{"compound": "Ra6Zr2Ti3SnO18", "space_group": "P-3m1", "method": "hybrid DFT (HSE06)", "atomic volume [Å3/atom]": 13.9}
{"compound": "WPt", "space_group": "Pmma", "method": "DFT (r2SCAN)", "ρ [g/cm3]": 20.63, "decomposition energy ΔE_d (compound minus competing phases) [meV per atom]": 18, "cohesive energy E_c [eV atom⁻¹]": 7.07, "density of states at the Fermi level [per eV per atom]": 0.60}
{"compound": "Pb3Bi3InTe8", "space_group": "R-3m", "method": "r2SCAN+rVV10", "B_0 [GPa]": 42}
{"compound": "vanadium hemicarbide", "space_group": "P-3m1", "method": "isotropic Eliashberg theory in r2SCAN", "superconducting critical temperature T_c from the isotropic Eliashberg equations [K]": 0.0}
{"compound": "Li3Cd", "space_group": "Pm-3m", "system": "(221)-oriented surface", "method": "DFT (r2SCAN)", "E_surf [J/m2]": 0.57}
{"compound": "ZnSiF6", "space_group": "R-3", "method": "DFT (r2SCAN)", "B_0 [GPa]": 39}
{"compound": "NaMgPd3Hg4", "space_group": "P6/mmm", "method": "DFT (r2SCAN)", "atomic volume [Å3/atom]": 21.7}
{"compound": "Nb5SiSb2", "space_group": "Cmcm", "method": "r2SCAN+rVV10, with independent particles", "extinction coefficient k of the film at 193 nm": 2.52, "n_film(193 nm)": 1.96, "thickness for OD 3 at 193 nm [nm]": 42}
{"compound": "Li4Fe2TeO8", "space_group": "Pbam", "method": "r2SCAN+U", "atomic volume [Å3/atom]": 10.3}
{"compound": "pyrite-type CdS2", "space_group": "Pa-3", "method": "hybrid DFT (HSE06)", "theoretical minimum direct band gap [eV]": 2.50}
{"compound": "MgHfF6", "space_group": "Fm-3m", "method": "DFT (r2SCAN)", "shear elastic modulus [GPa]": 41, "E [GPa]": 105}
{"compound": "BiZn(OH)Te2·5H2O", "space_group": "Cm", "method": "hybrid DFT (HSE06)", "theoretical minimum direct band gap [eV]": 2.00}